Calculations on F_O–B_Mg in MgO (charge -1, C1 but nearly Cs symmetry, local vibrational mode: the only one, mainly a stretch of O-B) with HSE06 at r2SCAN's lattice (remark: its lab check passed, but had no case like this) yield a harm. freq. of 1074 cm^-1.
Calculations on an O atom (bonded to 1 In and 2 Ga; 3.66 Å from the defect) at interstitial H (charge +1; as a hydroxyl; nearest metals Ga at 2.3 Å, In at 2.6 Å, In at 2.6 Å, Ga at 2.7 Å and Ga at 2.7 Å) in a-InGaO (In:Ga = 1:2) with r²SCAN (remark: such values missed their lab check; a learned potential made the glass) yield a C_Q (e²qQ/h) of ¹⁷O of 4.89 MHz and a quadrupolar asymmetry parameter ηQ of 0.68.
With harmonic transition-state theory on r2SCAN+rVV10//rev-vdW-DF2, we obtain for the reaction Ru(cymene)(chd)* → Ru(chd)* + cymene* on Ru(10-15) precovered with 11.8 H per nm² (1.69 nm² cell, chd: 1,3-cyclohexadiene, cymene: p-cymene) (remark: the same calculation in rev-vdW-DF2 missed its lab check on clean surfaces' barriers; an adsorbate's ring lies on the surface, and has nearly left its metal; an adsorbed state may be short-lived; it may split as it lands; the barrier may be far too high, as the path may not begin at the reactant's lowest pose; the barrier may be far too high, as the top wasn't joined to the reactant; no saddle, as the path falls straight to the products; may be too fast, as any rise to the separated fragments isn't counted) a log10(kf/s⁻¹) at 200 °C of 6.3, a log10(kf/s⁻¹) at 300 °C of 7.5 and a log10(kf/s⁻¹) at 400 °C of 8.3.
With r2SCAN ΔSCF on r2SCAN+rVV10 geometries, we obtain for a C atom (bonded to O and Mo, and to O of the surface) of intact adsorbed Mo(CO)6 on bare β-Ga2O3(010) (coverage 0.73 per nm²) (remark: not checked against measurements; the surface is metastable, as it has a lower form) an initial-state part of the C 1s shift (relative to C bonded to O and Mo in gaseous hexacarbonylmolybdenum) of 1.89 eV.
With r²SCAN, we obtain for Au on Al's site in α-Al2O3 (R-3c) (net spin 1 μB at charge +1 and 2 μB at charge 0) (remark: this method missed its lab check) a (1+/0) donor level above the valence band of 1.84 eV and a (1+/0) donor level below the conduction band of 5.31 eV.
Calculations on an O atom (neighbours Ga at 1.92 Å (which has 4 O), In at 2.15 Å (5 O), In at 2.25 Å (6 O), In at 2.34 Å (6 O); 3.96 Å from the defect) at an O vacancy (charge +2; the missing O was bonded to 1 In and 2 Ga; nearest metals Ga at 2.1 Å, In at 2.3 Å, Ga at 2.4 Å, Ga at 3.0 Å and In at 3.5 Å) in amorphous In-Ga oxide (In:Ga = 1:1) (1 eV broadening, energy scale calibrated to ZnO's measured peak) with r2SCAN with half a core hole (remark: not checked against measurements; a learned potential made the glass) yield an O K-edge σ_abs at peak 1 of 2 of 0.83 Mb and an oxygen K-edge photoabsorption cross section at peak 2 of 2 of 1.28 Mb.
Calculations on the etch step (*O)SiF3 + CF3(g) → *O• + SiF3(CF3)(g) (CF3• breaking the last Si-O back bond, from the Si side; once the site has reacted with 2 HF) on amorphous SiO2 with 4.1 F per nm² (at a site where one Si atom starts bonded to F at 1.56, F at 1.57, F at 1.57, O at 1.60 Å, 1.45 nm² cell) with rev-vdW-DF2//r2SCAN+rVV10 (remark: not checked against measurements; one patch of a glass that a learned potential made; one site of one small amorphous model; the surface is metastable, as it has a lower form) yield an initial-state adsorption energy E_ads (negative values indicate binding) of -0.15 eV and a reaction energy from the separated reactants to the separated products, at the best site found of 2.54 eV.
With DD-r2SCAN, we obtain for Bi_Ge–As_Ge in Ge (total magnetization (μB): 1 for q = +1, 0 for q = 0) (remark: one charge is never the lowest (negative U); it has rearranged away from the named sites; one vibration describes it poorly; such values missed their lab check) a ħΩ (charge +1, +1/0 configuration coordinate) of 10 meV and a ħΩ (charge 0, +1/0 configuration coordinate) of 12 meV.
Calculations on Ti(CH₃)Cl₃* → Ti(CH₂)Cl₃* + H* on Si-terminated C54-TiSi₂(111) with preadsorbed N(CH₃)₂ at 3.7 nm⁻² (slab area 1.36 × 10⁻¹⁴ cm² per cell) with rev-vdW-DF2 (remark: this method missed its lab check on clean surfaces' barriers; the barrier may be far too high, as the path may not begin at the reactant's lowest pose) yield a forward activation barrier from the adsorbed reactant of 1.34 eV and a transition-state energy referenced to the vapour-phase reactant of 0.79 eV.
Calculations on F_O–Ba_Hf in monoclinic HfO₂ (most stable geometry for each charge state) with r²SCAN (remark: not checked against measurements) yield a relaxation volume ΔV_rel of the -1 charge state, Fermi energy at the valence band edge of 18.3 Å³, a relaxation volume at charge -1, Fermi level at the bottom of the conduction band of 17.4 Å³, a slope of defect formation energy vs. (001) biaxial tensile strain, charge state -1, Fermi level at VBM of -364 meV/% and a strain coefficient of the formation energy for uniaxial stress along [100], tension positive, charge state q = -1, EF = VBM of -155 meV/%.
Calculations on an O atom (of a hydroxyl; neighbours In at 2.26 Å (which has 6 O), In at 2.32 Å (5 O), In at 2.41 Å (6 O); H at 0.990 Å; 0.99 Å from the defect) at interstitial H (charge +1; as a hydroxyl; nearest metals In at 2.6 Å, In at 2.7 Å, In at 2.9 Å, In at 3.0 Å and In at 3.2 Å) in a-InZnO (In:Zn = 5:1) with r2SCAN with a full core hole (remark: such values missed their lab check; a learned potential made the glass) yield an E_onset(with defect) − E_onset(without defect) for the same atom's O K-edge absorption of 2.04 eV and a ΔE_centroid (O K-edge XAS, relative to the same atom without the defect) of 0.98 eV.
With RPBE ΔSCF on r2SCAN+rVV10 geometries, we obtain for a C atom (bonded to 3 H and N; one of 6 alike) of intact adsorbed ZrCp(NMe2)3 on clean (111) surface of copper (surface coverage 0.67 nm⁻²) (remark: its lab check passed, but had no case like this) a C 1s core-level binding energy (CLBE, Fermi-level reference, aligned to one measured peak) of 285.49 eV.
Calculations on a single H atom on suspended graphene containing a Stone–Wales defect (in the landing configuration) with HSE06-D3(BJ) on r2SCAN+rVV10 geometries (remark: the spin state depends on the k-mesh) yield a total m_spin of 1 μ_B.
With r2SCAN+rVV10, we obtain for TMGa on the bare GaSb(110) surface (coverage 0.63 per nm², reacted: split into GaC2H6 (on Sb) and CH3 (on Ga), 1 Ga-C bond opened) (remark: this method missed its lab check; other products may be lower) a reactive chemisorption energy, gas-phase reference (negative = exothermic) of -1.23 eV.
With ωB97M-V//ωB97X-D3(BJ), we obtain for NbF₅·OC4H8 → NbF₅ + OC4H8 (gas phase) (thf: tetrahydrofuran) (remark: not checked against measurements) a bond dissociation energy at 0 K of 1.19 eV.
Calculations on the etch step (*NH)2(*O)SiF + HF(g) → (*NH)(*O)SiF2 + *NH2 (HF breaking the Si-N back bond, with a neighbouring group of the surface as the proton's relay) on amorphous Si2N2O with 1.7 NH2, 3.4 OH and 3.4 NH per nm² (at a site where one Si atom starts bonded to F at 1.59, O at 1.64, N at 1.69, N at 1.71 Å, 1.18 nm² cell) with r2SCAN+rVV10 (remark: this method missed its lab check on barriers; its edge-sharing tetrahedra may be unusually reactive; one patch of a glass that a learned potential made; one site of one small amorphous model; the surface is metastable, as it has a lower form) yield an activation barrier relative to the adsorbed state of 1.24 eV, a transition state energy with respect to the separated reactants of 0.26 eV, a reverse activation energy of 1.61 eV and an overall barrier (largest rise from any state to a later one) of 1.24 eV.
Calculations on a bilayer of GaSe-type GaInS2 (S-In-Ga-S from the bottom) on GaSe-type GaInS2 (S-Ga-In-S from the bottom) in AbbA AccA stacking (stacking order: bottom → top, anions: uppercase) with HSE06-D3(BJ) on r2SCAN+rVV10 geometries (remark: not checked against measurements; sensitive to the layer spacing, which this method didn't relax) yield a relative energy with respect to AbbA BaaB stacking of 101.39 meV per unit cell.
Calculations on IrF(ads) on B-precovered Ir(111) with an B areal density of 23.3 × 10^14 cm⁻² (slab area 1.03 × 10⁻¹⁴ cm² per cell) with rev-vdW-DF2 (remark: the surface itself rearranges; the search may have missed a lower arrangement of the layer) yield a nearest-neighbour Ir_ads–B_surf distance of 2.01 Å and a d(Ir–F) in the adsorbate of 1.92 Å.
With r²SCAN, we obtain for V_Y–Zr_Y in cubic Y₂O₃ (charge -2, on the Y site with 6 O at 2.28 Å and the Y site with 6 O at 2.25 to 2.33 Å, atom: Zr with 6 O at 1.99 to 2.29 Å, part of the defect) a ground-state Bader charge of Zr of 2.60 e.
With harmonic transition-state theory on r2SCAN+rVV10//rev-vdW-DF2, we obtain for the reaction Hf(NH3)CpCl3* → Hf(NH2)CpCl3* + H* on Hf/N-terminated HfN(100) (remark: the same calculation in rev-vdW-DF2 missed its lab check on barriers; the barrier may be far too high, as the path may not begin at the reactant's lowest pose) a base-10 logarithm of the per-site reverse rate constant in s⁻¹ at 300 °C and unit coverages of -12.2.
With r2SCAN ΔSCF on r2SCAN+rVV10 geometries, we obtain for a C atom (bonded to H and 2 C; one of 5 alike) of intact adsorbed aniline on clean (100) surface of TiN (surface coverage 0.86 nm⁻²) (remark: not checked against measurements) a core-level C 1s binding-energy shift (relative to C bonded to H and 2 C in gaseous aniline, a mean over 5 such atoms, after adding the adsorbate-free surface's work function) of -2.01 eV, an initial-state part of the C 1s shift (relative to C bonded to H and 2 C in gaseous aniline, a mean over 5 such atoms, after adding the adsorbate-free surface's work function) of 0.87 eV and a final-state (screening) part of the C 1s shift (relative to C bonded to H and 2 C in gaseous aniline, a mean over 5 such atoms, after adding the adsorbate-free surface's work function) of -2.88 eV.
Calculations on Cᵢ in Si (total magnetization (μB): 1 for q = +1, 0 for q = 0) with DD-r2SCAN (remark: such barriers missed their lab check, and real ones can be far lower) yield a classical electron trapping barrier from configuration-coordinate potential energy curves, defect charge +1 before capture of 1.34 eV, a Marcus barrier height for electron trapping at the defect with charge +1 of 1.25 eV and an activation barrier for capture of a hole at charge 0, Marcus model of 0.12 eV.
With PBEsol on HSE06 geometries, we obtain for V_N–Sc_Ga in GaN (charge +2, spin 1/2, about Cs symmetry, nucleus: Ga with 4 N at 1.92 to 2.00 Å, 6.04 Å from the atom with the most spin, mean of 2 alike) (remark: rough, as it's sensitive to the k-mesh; the isotropic part lacks core polarization) a gallium-69 contact hyperfine constant of 19.5 MHz and a b(⁶⁹Ga) (axial hf term, A∥ = a + 2b) of 1.56 MHz.
Calculations on the reactant complex of the gas-phase ligand exchange GaH2(CH3) + AlH3 → GaH3 + AlH2(CH3) (singlet) with ωB97X-D3(BJ) yield a separation of the aluminum and carbon atoms between which the reaction forms a bond of 3.84 Å and a Mayer bond order (MBO) of the Al–C bond created during the reaction of 0.00.